DFT results

r2SCAN ΔSCF predicts that an Ag-on-Ti substitution in rutile (titania) (charge -3, atom: Ti with 6 O at 1.85 to 2.02 Å, 2.9 Å from the defect) (remark: such values missed their lab check, which had only other elements; less sure, as charge may have moved towards the hole) has a core-level Ti 2p binding-energy shift (relative to the perfect crystal) of -0.58 eV and a final-state (screening) part of the Ti 2p shift (relative to the perfect crystal) of -0.18 eV.
ωB97X-D3(BJ) predicts that gaseous SbH(iPr)2⁻ (doublet, anion of: hydridodiisopropylantimony) (remark: the ion is at best metastable) has a Sb-H distance (center to ligand) of 1.756 Å, a Sb-C distance (center to ligand) of 2.303 Å, a C-Sb-C angle of 136 degrees, a smallest C-Sb-H angle of 82 degrees and a largest C-Sb-H angle of 83 degrees.
rev-vdW-DF2 gives Sc in place of one Ti atom 4.2 Å below the Al-terminated γ-TiAl(110) surface (indices of the four-atom cell) a height of Sc above the clean surface's top atoms of -4.11 Å, a displacement of Sc from the lattice site of 0.04 Å, a distance from Sc to the nearest Ti of 2.85 Å, a distance from Sc to the nearest Al of 2.88 Å, a Bader charge of Sc of 1.04 e and a largest displacement of a host atom of 0.11 Å.
ωB97M-V/C-PCM//B3LYP-D4 predicts that the hydrolytic splitting of the Ge–Ge bond of the Ge model cluster GeH(GeH3)2-GeH3 in water with the help of NH3 (3 further explicit waters, etchant at 1 mol/L, direct path with no adduct) (remark: this method missed its lab check; no saddle was found, so a constrained structure stands in for it) has a Gibbs energy of the first transition state relative to the separated reactants (Ge-O forms and Ge-Ge breaks, 25 °C) of 141.5 kJ/mol.
DFT-r2SCAN gives threefold-coordinated Ge (three Ge neighbours) with added OH, close to the interface of GeO2 on Ge(001) (1.5 Å into the Ge from interface 2) (remark: one site in one model; shallow levels aren't counted; a lower structure may be missing) a stable charge across the gap of Ge of 0.00 e.
DFT-r2SCAN predicts that an O atom (bonded to 3 In and 1 Ga; to 2 In and 1 Ga without the defect; 2.74 Å from the defect) at an O vacancy with one H 2.6 Å away (charge -1; as H on metal; the missing O was bonded to 2 In and 1 Ga; the metals nearest to the vacant site are In at 1.4 Å, In at 1.9 Å, Ga at 2.2 Å, In at 3.4 Å and In at 3.4 Å) in a-InGaO (In:Ga = 2:1) (remark: such values missed their lab check; a learned potential made the glass; metals trap two of the electrons, and in HSE06 such forms are almost never as stable as charge +1; the sign means little, as η is near 1) has a quadrupole coupling C_Q of ¹⁷O of 2.67 MHz and a field-gradient asymmetry η of 0.95.
PBEsol ΔSCF on r2SCAN+rVV10 geometries predicts that a surface Ta atom (bonded to 5 N, and to O of the adsorbate; 0.4 Å below the adsorbate-free surface's top heavy atom) beside intact adsorbed OH on uncovered, distorted (100) face of TaN in its cubic phase (coverage 0.65 per nm²) (remark: its lab check passed, but had no case like this; the thin slab distorts; the surface is metastable, as it has a lower form; the slab is probably too thin, so it may be 0.4 eV off; its calibration, in a metal, may not carry over) has a core-level Ta 4f7/2 binding energy (from the Fermi level, calibrated to one measured line) of 24.05 eV.
rev-vdW-DF2 gives CCO* dissociation into CO* and C* on Ir(100) a C-C distance in the transition state (breaking bond) of 1.79 Å, a magnitude of the transition state's imaginary frequency (rigid slab) of 530 cm-1, a net Bader charge on the adsorbate in the transition state of -0.59 e and a zero-point correction to the forward barrier of -0.07 eV.
r2SCAN+rVV10//rev-vdW-DF2 predicts that the reaction Mo(CH2CHCH2)Cp(CO)2* → Mo(CH2CHCH)Cp(CO)2* + H* on Mo(110) precovered with 11.4 O per nm² (1.75 nm² cell) (remark: the same calculation in rev-vdW-DF2 missed its lab check on clean surfaces' barriers; the layer rearranges into a higher form than its reference, and a lower one may exist; the layer has a lower arrangement that the search missed) has an activation barrier from the adsorbed reactant of 0.52 eV.
ωB97M-V/C-PCM//B3LYP-D4 predicts that aqueous silicon–hydrogen bond oxidation in the SiH(SiH3)F–H cluster model of Si with H2O2 as the oxidizer (3 further explicit waters, etchant at 1 mol/L, multistep oxidation) (remark: this method missed its lab check) has a Gibbs energy of the reactant complex relative to the separated reactants (25 °C) of 23.0 kJ/mol, a Gibbs energy of the intermediate relative to the separated reactants (adduct, 25 °C) of 52.8 kJ/mol, a Gibbs energy of the second transition state relative to the separated reactants (H-O forms, Si-H breaks, O-O breaks and H transfer, 25 °C) of 120.8 kJ/mol and a Gibbs energy of the product complex relative to the separated reactants (25 °C) of -421.5 kJ/mol.
PBEsol on r2SCAN+rVV10 geometries gives a zero-bias MIM junction of FE HfO2(001) (Pca2_1) with W(110) on both sides (8 cation planes thick, bcc W strained to fit the film, abrupt single-domain model, polarization counted from cubic fluorite, with 1 O added for each outermost cation at its top interface, polarized toward the top interface) (remark: the same calculation in HSE06 missed its lab check) an electron barrier (interface that the polarization points away from) of 1.51 eV, an electron barrier (interface that the polarization points toward) of 1.54 eV, a hole barrier (interface that the polarization points away from) of 2.85 eV and a hole barrier (interface that the polarization points toward) of 2.82 eV.
DFT-HSE06 predicts that a pair made of a F-on-O substitution and a Ti-on-Ga substitution in beta-gallia (charge +1, spin 1/2, on the O site with 3 Ga at a mean 1.91 Å and the Ga site with 6 O at a mean 2.00 Å, about C1 symmetry, nucleus: Ga with 4 O at 1.83 to 1.86 Å, 3.34 Å from the atom with the most spin) (remark: rough, as it's sensitive to the k-mesh; the isotropic part lacks core polarization) has a principal ⁶⁹Ga hyperfine value (smallest in size) of 35.8 MHz, a principal ⁶⁹Ga hyperfine value (middle in size) of 36.1 MHz and a principal ⁶⁹Ga hyperfine value (largest in size) of 40.1 MHz.
rev-vdW-DF2 gives an ordered monolayer of the carboxylic acid C12H25NO2 (R-COOH → RCOO* + ½ H2, R = 11-aminoundecyl) on bare Au(111) (4.58 molecules per nm², 1 per cell) (remark: without the herringbone reconstruction) a number of gauche bonds in the tails of 0 per cell, a mean number of bonds to the surface of 2 per molecule and a mean bond length from the molecule's O to the surface's Au of 2.24 Å.
LC-ωPBE-D3(BJ)/SMD//B3LYP-D4 predicts that hydrolysis of the Ge–Si bond in the SiGe cluster model GeH2(SiH3)-SiH3 by H2O in aqueous solution (no further explicit waters, etchant at 1 mol/L, direct path with no adduct) (remark: this method missed its lab check) has a Gibbs energy of the reactant complex relative to the separated reactants (25 °C) of 9.5 kJ/mol, a Gibbs energy of the transition state relative to the separated reactants (Ge-O forms, Ge-Si breaks and H transfer, 25 °C) of 232.1 kJ/mol and a Gibbs energy of the product complex relative to the separated reactants (25 °C) of 27.7 kJ/mol.
DFT-r2SCAN predicts that Mg on Ge's site in α-quartz GeO2 [P3121] (net spin 0 μB at charge 0 and 1 μB at charge -1, in a metastable form at charge -1) (remark: it has rearranged away from the named sites; one vibration describes it poorly; from an extrapolated curve; such barriers missed their lab check, and real ones can be far lower) has a classical capture barrier from the configuration-coordinate curves (electron capture at charge 0) of 0.59 eV, a Marcus capture barrier (electron capture at charge 0) of 0.53 eV and a Marcus capture barrier (hole capture at charge -1) of 0.50 eV.
PBEsol ΔSCF on r2SCAN+rVV10 geometries predicts that an N atom (bonded to 2 C and Si, and to Ta of the surface) of intact adsorbed SiMe3(NMe2) on amorphous Ta2O5 with 4.7 OH groups/nm² (coverage 0.79 per nm²) (remark: not checked against measurements; one small patch, and a learned potential made the glass; the surface is metastable, as it has a lower form; at best metastable, as a reacted form is lower) has a core-level N 1s binding-energy shift (relative to N bonded to 2 C and Si in gaseous SiMe3(NMe2)) of -0.37 eV.